## 3C polytype of SiC (F-43m) with gallium substituting for 6.25% of the carbon at a dopant density of 3.0×10²¹ cm⁻³, periodic array of neutral dopants, at the undoped r2SCAN lattice, no spin-orbit coupling
LAK on r2SCAN geometries results
remark: not checked against measurements; its carriers are neither clearly free nor bound; the valence band edge is ill-defined
computed mean energy of the second-lowest majority-spin impurity band in the gap (above the valence band edge): 1.00 eV
computed bottom of the second-lowest majority-spin impurity band in the gap (above the valence band edge): 0.63 eV
computed top of the second-lowest majority-spin impurity band in the gap (above the valence band edge): 1.36 eV
filling of the second-lowest majority-spin impurity band in the gap: 89 %
share on Ga of the second-lowest majority-spin impurity band in the gap: 30 %
contribution from atoms neighbouring the Ga impurity to the second-lowest-lying majority-spin defect band in the gap: 25 %

## 3C polytype of SiC (F-43m) with indium substituting for 3.12% of the carbon at a dopant density of 1.5×10²¹ cm⁻³, periodic array of neutral dopants, at the undoped r2SCAN lattice, no spin-orbit coupling
HSE06 on r2SCAN geometries results
remark: not checked against measurements
computed mean energy of the second-lowest majority-spin impurity band in the gap (above the valence band edge): 1.78 eV
computed bottom of the second-lowest majority-spin impurity band in the gap (above the valence band edge): 1.60 eV
computed top of the second-lowest majority-spin impurity band in the gap (above the valence band edge): 1.94 eV
filling of the second-lowest majority-spin impurity band in the gap: 100 %
share on In of the second-lowest majority-spin impurity band in the gap: 30 %
contribution from atoms neighbouring the In impurity to the second-lowest-lying majority-spin defect band in the gap: 25 %

## aluminum-doped 4H-SiC (P6_3mc) containing 1.3×10²¹ cm⁻³ of substitutional Al_C (2.78% of that sublattice), periodic array of neutral dopants, site beside 4 Si (quasi-cubic), at the undoped r2SCAN lattice, site symmetry 3m, no spin-orbit coupling
r2SCAN meta-GGA results
remark: not checked against measurements; another form is close in energy, and other methods may prefer it
computed mean energy of the second-lowest majority-spin impurity band in the gap (above the valence band edge): 1.22 eV
computed bottom of the second-lowest majority-spin impurity band in the gap (above the valence band edge): 0.95 eV
computed top of the second-lowest majority-spin impurity band in the gap (above the valence band edge): 1.51 eV
filling of the second-lowest majority-spin impurity band in the gap: 100 %
share on Al of the second-lowest majority-spin impurity band in the gap: 20 %
contribution from atoms neighbouring the Al impurity to the second-lowest-lying majority-spin defect band in the gap: 30 %

## SnO2 (P42/mnm) with Mo on 2.08% of the Sn sites (5.7×10²⁰ cm⁻³), periodic array of neutral dopants, at the undoped r2SCAN lattice, no spin-orbit coupling
LAK on r2SCAN geometries results
remark: not checked against measurements
computed mean energy of the second-lowest majority-spin impurity band in the gap (above the valence band edge): 2.14 eV
computed bottom of the second-lowest majority-spin impurity band in the gap (above the valence band edge): 2.14 eV
computed top of the second-lowest majority-spin impurity band in the gap (above the valence band edge): 2.14 eV
filling of the second-lowest majority-spin impurity band in the gap: 97 %
share on Mo of the second-lowest majority-spin impurity band in the gap: 71 %
contribution from atoms neighbouring the Mo impurity to the second-lowest-lying majority-spin defect band in the gap: 19 %

## GaN:Ge (P63mc, [Ge] = 1.2×10²¹ cm⁻³, 2.78% of N sites), periodic array of neutral dopants, at the undoped r2SCAN lattice, no spin-orbit coupling
r2SCAN meta-GGA results
remark: not checked against measurements; the valence band edge is ill-defined
computed mean energy of the second-lowest majority-spin impurity band in the gap (above the valence band edge): 0.81 eV
computed bottom of the second-lowest majority-spin impurity band in the gap (above the valence band edge): 0.69 eV
computed top of the second-lowest majority-spin impurity band in the gap (above the valence band edge): 1.06 eV
filling of the second-lowest majority-spin impurity band in the gap: 100 %
share on Ge of the second-lowest majority-spin impurity band in the gap: 28 %
contribution from atoms neighbouring the Ge impurity to the second-lowest-lying majority-spin defect band in the gap: 23 %

## monoclinic β polymorph of Ga2O3 (C2/m) with Ga-site W doping (site fraction 8.33%, dopant density 3.2×10²¹/cm³), periodic array of neutral dopants, site beside 6 O, at the undoped r2SCAN lattice, site symmetry m, no spin-orbit coupling
HSE06 on r2SCAN geometries results
remark: not checked against measurements
computed mean energy of the second-lowest majority-spin impurity band in the gap (above the valence band edge): 3.75 eV
computed bottom of the second-lowest majority-spin impurity band in the gap (above the valence band edge): 3.62 eV
computed top of the second-lowest majority-spin impurity band in the gap (above the valence band edge): 3.84 eV
filling of the second-lowest majority-spin impurity band in the gap: 100 %
share on W of the second-lowest majority-spin impurity band in the gap: 79 %
contribution from atoms neighbouring the W impurity to the second-lowest-lying majority-spin defect band in the gap: 14 %

## cubic SiC (3C, F-43m) doped with 7.6×10²⁰ cm⁻³ Al (1.56% of the C sites), periodic array of neutral dopants, at the undoped r2SCAN lattice, no spin-orbit coupling
TASK on r2SCAN geometries results
remark: not checked against measurements
computed mean energy of the second-lowest majority-spin impurity band in the gap (above the valence band edge): 1.23 eV
computed bottom of the second-lowest majority-spin impurity band in the gap (above the valence band edge): 1.10 eV
computed top of the second-lowest majority-spin impurity band in the gap (above the valence band edge): 1.37 eV
filling of the second-lowest majority-spin impurity band in the gap: 100 %
share on Al of the second-lowest majority-spin impurity band in the gap: 19 %
contribution from atoms neighbouring the Al impurity to the second-lowest-lying majority-spin defect band in the gap: 28 %

## bismuth-doped 4H-SiC (P6_3mc) containing 3.0×10²¹ cm⁻³ of substitutional Bi_C (6.25% of that sublattice), periodic array of neutral dopants, site beside 4 Si (hexagonal), at the undoped r2SCAN lattice, site symmetry 3m, no spin-orbit coupling
LAK on r2SCAN geometries results
remark: not checked against measurements; another form is close in energy, and other methods may prefer it; the valence band edge is ill-defined
computed mean energy of the second-lowest majority-spin impurity band in the gap (above the valence band edge): 1.25 eV
computed bottom of the second-lowest majority-spin impurity band in the gap (above the valence band edge): 0.42 eV
computed top of the second-lowest majority-spin impurity band in the gap (above the valence band edge): 2.32 eV
filling of the second-lowest majority-spin impurity band in the gap: 97 %
share on Bi of the second-lowest majority-spin impurity band in the gap: 33 %
contribution from atoms neighbouring the Bi impurity to the second-lowest-lying majority-spin defect band in the gap: 24 %

## indium-doped 4H-SiC (P6_3mc) containing 1.3×10²¹ cm⁻³ of substitutional In_C (2.78% of that sublattice), periodic array of neutral dopants, site beside 4 Si (hexagonal), at the undoped r2SCAN lattice, site symmetry 3m, no spin-orbit coupling
TASK on r2SCAN geometries results
remark: not checked against measurements; another form is close in energy, and other methods may prefer it
computed mean energy of the second-lowest majority-spin impurity band in the gap (above the valence band edge): 1.51 eV
computed bottom of the second-lowest majority-spin impurity band in the gap (above the valence band edge): 1.31 eV
computed top of the second-lowest majority-spin impurity band in the gap (above the valence band edge): 2.22 eV
filling of the second-lowest majority-spin impurity band in the gap: 97 %
share on In of the second-lowest majority-spin impurity band in the gap: 32 %
contribution from atoms neighbouring the In impurity to the second-lowest-lying majority-spin defect band in the gap: 25 %

## 3C polytype of SiC (F-43m) with indium substituting for 3.7% of the carbon at a dopant density of 1.8×10²¹ cm⁻³, periodic array of neutral dopants, at the undoped r2SCAN lattice, no spin-orbit coupling
TASK on r2SCAN geometries results
remark: not checked against measurements
computed mean energy of the second-lowest majority-spin impurity band in the gap (above the valence band edge): 2.02 eV
computed bottom of the second-lowest majority-spin impurity band in the gap (above the valence band edge): 1.63 eV
computed top of the second-lowest majority-spin impurity band in the gap (above the valence band edge): 2.41 eV
filling of the second-lowest majority-spin impurity band in the gap: 91 %
share on In of the second-lowest majority-spin impurity band in the gap: 31 %
contribution from atoms neighbouring the In impurity to the second-lowest-lying majority-spin defect band in the gap: 25 %